First-principles data

At the DFT (PBEsol) level, a 2D sheet of ordered Ga0.5Al0.5Te (both in-plane lattice constants changed by +1.6%) (remark: doubtful) shows a VBM depth below vacuum of 5.49 eV.

At the HSEsol level, 1T-Sc2CCl2 (space group P-3m1) shows a computed VBM–CBM gap of 1.60 eV.